First-principles data

At the r²SCAN+SOC level, the (10-10) surface of Ti6PtTe2 [P-62m] (12.5 Å film) (remark: doubtful: it includes the strain energy of another functional's geometry) shows a surface energy of 1.33 J/m². According to HISS, the (0001) surface of Pd2Sn3 [P63/mmc] (13.0 Å film) (remark: doubtful: it includes the strain energy of another functional's geometry) has a surface energy of 0.97 J/m². According to r2SCAN meta-GGA, Pd3Au3Ga2(10-10) surface [No. 189] (18.3 Å thick film) has a surface energy of 1.21 J/m². At the r2SCAN meta-GGA level, BaCaAg2Zn2(11-20) surface [No. 164] (7.0 Å thick film) shows a surface energy of 0.75 J/m². At the r²SCAN+SOC level, ZrAu(001) surface [No. 129] (12.6 Å thick film) (remark: doubtful: it includes the strain energy of another functional's geometry) shows a surface energy of 2.20 J/m². According to PET-OMat-S (machine-learned potential), hexagonal tantalum diboride(10-11) surface (16.6 Å thick film) has a surface energy of 1.64 J/m². At the PET-OMat-S (machine-learned potential) level, RuNi8(110) surface [No. 139] (10.5 Å thick film) shows a surface energy of 2.30 J/m². According to r²SCAN+SOC, the (11-20) surface of Pt4Cu3Al3 [P3m1] (8.3 Å film) (remark: doubtful: it includes the strain energy of another functional's geometry) has a surface energy of 1.48 J/m². At the PET-OMat-S (machine-learned potential) level, IrCo2Al4(0001) surface [No. 166] (12.9 Å thick film) shows a surface energy of 1.62 J/m². According to DFT-LDA, Ag3Al7(110) surface [No. 12] (11.5 Å thick film) (remark: doubtful: it includes the strain energy of another functional's geometry) has a surface energy of 1.07 J/m². At the r²SCAN+rVV10 level, the (111) surface of CrRh3 [Pm-3m] (4.3 Å film) (remark: doubtful) shows a surface energy of 2.50 J/m². According to DFT-LDA, the (100) surface of CdAs2 [P21/c] (9.6 Å film) (remark: doubtful: it includes the strain energy of another functional's geometry) has a surface energy of 0.41 J/m². At the r²SCAN+rVV10 level, Fe5Co2Pt2Ni(110) surface [No. 99] (3.8 Å thick film) (remark: doubtful: it includes the strain energy of another functional's geometry) shows a surface energy of 2.59 J/m². At the r²SCAN+D3(BJ)-ATM level, the (100) surface of Rb2TiCl4Br2 [I4/mmm] (10.7 Å film) shows a surface energy of 0.18 J/m². According to PET-OMat-S (machine-learned potential), BaPdIn(001) surface [No. 12] (22.8 Å thick film) has a surface energy of 0.30 J/m². At the DFT-LDA level, RuIrO4(110) surface [No. 109] (6.7 Å thick film) (remark: doubtful: it includes the strain energy of another functional's geometry) shows a surface energy of 2.54 J/m².